Simulation summary

| compound | space group | case | functional | remark | result |
|---|---|---|---|---|---|
| Al3B3Sb4As2 | P3m1 | -0.8% biaxial strain in the (0001) plane | MN15-L | - | density of states within about 0.4 eV of the Fermi level 0.098 states/eV per atom |
| LaAgSbF | P4/nmm | -1% uniaxial strain along [001] | r2SCAN | - | mean transverse strain 0.317 % |
| cubic MoPt₃ | Pm-3m, No. 221 | -1.5% (001) biaxial strain | AM05 | doubtful | volume 14.7 Å³/atom |
| tetragonal CuPdFeF₆ | P4₂nm, No. 102 | - | PBE+U | - | net moment 0.33 μB/atom |